crystal, symmetry, system, method, remark, result
InGa3AlSb5, Cm, -, r2SCAN+D3(BJ), -, conduction-band effective mass 0.03 m₀
UNi₂P₂, "I4/mmm, no. 139", "P(Ni)×, cell size N_atoms = 25", optPBE-vdW, -, electronic density of states near the Fermi level (within about 0.4 eV) 1.464 states/eV per atom; total spin magnetic moment of the cell 0.002 μB; largest atomic spin magnetic moment 0.002 μB
α-Rb₂Te, -, "(001) surface, slab thickness = 10.9 Å", DFT (PBEsol), -, γ_surf 0.20 J/m^2
Zr₂CS MAX phase, -, "(11-20) surface, slab thickness = 6.8 Å", r2SCAN meta-GGA, -, work function 3.23 eV
ZrIrAs, "P-6m2, no. 187", "(11-20) surface, slab thickness = 10.8 Å", r2SCAN meta-GGA, -, mean NN distance 2.592 angstrom; slab thickness between the outermost nuclei 9.047 angstrom; shortest interatomic distance d_min 2.442 angstrom
ZrNb₂MoS₈, "P3m1, no. 156", "Mo(S)× (site 4 of 8), 36-atom supercell, referenced to the pure elements", mBEEF, doubtful: it includes the strain energy of another functional's geometry, E_form 3.59 eV
Co₂Pt₂Cu, "Imm2, no. 44", "(010) surface, slab thickness = 3.6 Å", r2SCAN meta-GGA, -, electronic density of states near the Fermi level (within about 0.2 eV) 0.647 states/eV per atom; spin polarisation of the electronic states near the Fermi level -49.51 %; largest atomic spin magnetic moment 2.217 μB
Ti₅O₂, "C2/c, no. 15", "(001) surface, slab thickness = 8.0 Å", DFT (PBEsol), -, work function 3.11 eV
Y₃Sc₄N₇, "I4mm, no. 107", -, r2SCAN+D3(BJ), -, formation energy from the elements -2.10 eV atom⁻¹
YNi₂CuGa₄, "R-3m, no. 166", "(10-10) surface, slab thickness = 3.5 Å", N12, -, electronic density of states near the Fermi level (within about 0.2 eV) 0.692 states/eV per atom
ordered HfS₁.₂Se₀.₈, "C2/m, no. 12", "freestanding sheet, 1L nanosheet", r2SCAN+D3(BJ), -, E_vac − E_VBM 6.24 eV
ordered CuZn₀.₅Cd₀.₅GaS₃, "P1, no. 1", -, r2SCAN meta-GGA, -, conduction-band effective mass 0.16 m₀
Pd₅InSe, "P4/mmm, no. 123", "Sn(In), substitution level 1/4", HSE06 hybrid DFT, -, ΔE_sub 0.25 eV
BaMo6Te6, P-6, "In substituting for Mo (site 1 of 2), 1 in 12", HSE06 hybrid DFT, "doubtful: a missing or small moment may come from starting with too little spin, or none", computed gap between the highest occupied and lowest unoccupied levels 0.000 eV
ordered TiPtGe₀.₆Si₀.₄, "R3m, no. 160", -, TASK, -, computed widest gap in the density of states around EF 1.222 eV; computed gap between the highest occupied and lowest unoccupied levels 1.222 eV
Fr2TaOCl5, I4mm, "(100) surface, 7.1 Å film", r2SCAN+D3(BJ)-ATM, doubtful: it includes the strain energy of another functional's geometry, γ_surf 0.14 J/m^2